Calculated properties

Formula; Symmetry; System; Theory; Remark; Result
alpha-Si3N4; P31c; Br incorporated on the N sublattice, at the 6c position, 3 × Si at ⟨d⟩ = 1.73 Å; r²SCAN with HSE06 band edges; such peaks were too low in GaN; emission maximum assuming radiative hole capture by a center of charge -1 2.62 eV
ordered PbZr0.5Ti0.5O3; R3m; Nb incorporated on the Ti sublattice, Δμ_i = 0 for all elements, relative to the elemental phases; r²SCAN with HSE06 band edges; not checked against measurements; "defect formation enthalpy with the Fermi energy at midgap 0.42 eV; q minimizing the formation energy E_f(q) at E_F = E_g/2 above the VBM 1 e"
gas-phase reaction [InCl2(OH)]2 → 2 InCl2(OH); -; -; ωB97M(2)//PBE0-D3(BJ); not checked against measurements; ΔH_diss(298 K) 223.8 kJ/mol
ZrCl4 adsorbed on W(110), with half a layer of O in threefold hollows (2×1); -; coverage 0.88 per nm², reacted: split into ZrCl3 (on O and W) and Cl (on W), 1 Zr-Cl bond opened; vdW-DF2; "not checked against measurements; other products may be lower"; reactive adsorption energy relative to the gas-phase molecule (negative = exothermic) -1.30 eV
electron-impact ion-pair formation from gas-phase Sb(SH)3 yielding Sb(SH)2⁺ and SH⁻; -; -; PBE0-D3(BJ)//ωB97X-D3(BJ); not checked against measurements; thermodynamic threshold energy at 0 K 7.65 eV
2H-MoS2; -; C incorporated on the S sublattice, 2H polytype, at the measured lattice, charge -2, atom: Mo with 1 C at 2.02 Å and 5 S at 2.42 Å, 2.0 Å from the defect; PBEsol ΔSCF on r²SCAN geometries; such values missed their lab check, which had only other elements; Mo 3d binding energy shift with respect to the pristine bulk -1.03 eV
GaN:Zn,Zr (16.7 and 16.7 cat%, respectively), layered hexagonal structure with the layers fixed flat; -; 0 GPa, Ga32Zn8Zr8N48 quasirandom supercell, single configuration; HSE06 on r²SCAN+rVV10 geometries; not checked against measurements; "valence-band maximum relative to that of the wurtzite phase, aligned at the anions 0.33 eV; CBO with respect to the wurtzite phase (anion-aligned, positive if higher than in wurtzite) 0.04 eV"
bare NiSi(010), in the setting Pnma, whose b is the shortest axis; -; "Cl atom (in Cl3Ti; bonded to Ti, and to Ni of the surface) of reacted TiCl4 (split into Cl3Ti (on Ni and Si) and Cl (on Si)), coverage 0.89 per nm²"; PBEsol ΔSCF on r²SCAN+rVV10 geometries; "its lab check passed, but had no case like this; the thin slab distorts; the surface is metastable, as it has a lower form; other products may be lower"; Cl 2p3/2 BE (vs. E_F, one-point calibration to experiment) 198.52 eV